DFT results

| Formula | Space group | Method | Remark | E_form [eV/atom] |
|---|---|---|---|---|
| monoclinic BaCd2O5Sr2 | C2/m | DFT-r2SCAN | - | -2.20 |
| Hg2Cu3S5 | R3m | DFT (LDA) | - | -0.18 |
| cubic Br6KV | F-43m | SCAN | doubtful: it includes the strain energy of another functional's geometry | -1.18 |
| cubic CrGe4 | Im-3m | DFT-HSE06 | - | 0.33 |